Simulation summary

MgZrSb (I4/mmm, tetragonal) | DFT-r2SCAN | plasma frequency: 4.39 eV | rms Fermi velocity: 6.13 ×10⁵ m/s | resistivity times mean free path: 17.0 ×10⁻¹⁶ Ω m² | lowest plasma frequency: 1.28 eV | highest plasma frequency: 5.30 eV | resistivity times mean free path along best axis: 11.8 ×10⁻¹⁶ Ω m²
Mg2Pd4Sn3 (C2/m, monoclinic) | DFT-r2SCAN | states at the Fermi level: 0.34 per eV per atom
WIr (P4/mmm, tetragonal) | DFT-r2SCAN | interband ε2 (0.5 eV): 11 | interband ε2 (0.75 eV): 14 | interband ε2 (1 eV): 21 | interband ε2 (1.25 eV): 25 | interband ε2 (1.5 eV): 28 | interband ε2 (2 eV): 27
Ir2O2F3 (C2/c, monoclinic) | DFT-r2SCAN | states at the Fermi level per eV per atom of its element (Ir 5d): 0.73 | states at the Fermi level per eV per atom of its element (O 2p): 0.35 | states at the Fermi level per eV per atom of its element (F 2p): 0.056
C15H15NO8 (P-1) | r2SCAN+rVV10 | field gradient Vzz (N): -2.55 ×10²¹ V/m² | field gradient's asymmetry (N): 0.01 | quadrupole coupling size (N): 1.26 MHz | highest NQR line (N): 0.950 MHz
AcTiTaO6 (C2, monoclinic) | DFT-r2SCAN | volume: 13.8 Å³/atom
Y2CrVO8 (F222) | r2SCAN+U | mean electron mass: 2.80 m_e
ScAlGe2 (P4/mmm, tetragonal) | DFT-r2SCAN | absorption of a small sphere in water (400 to 700 nm): 11 μm²/μm³ | absorption of a small sphere in water (700 to 1350 nm): 3.0 μm²/μm³
K2BaPaTe4 (P2/m, monoclinic) | r2SCAN+rVV10 | sizes of spin moments (with spin-orbit coupling, Pa): 0.97 μB
Ac3Mg2VO9 (P-3m1, trigonal) | DFT-r2SCAN | volume: 12.4 Å³/atom
K2PmDyS4 (P2/m, monoclinic) | r2SCAN+rVV10 shifted to the HSE06 gap | refractive index at 589 nm (perpendicular to the ab plane): 2.18 | refractive index at 589 nm (along b): 2.32 | refractive index at 589 nm (along a): 2.32
Sc6Ge2Se3S (C2/m, monoclinic) | DFT-r2SCAN | volume: 20.2 Å³/atom